IrPt5 (C2/m) (at 4 GPa) was studied in HSE06 hybrid DFT, where its density of states N(E) averaged over approximately E_F ± 0.2 eV equals 0.996 states/eV per atom.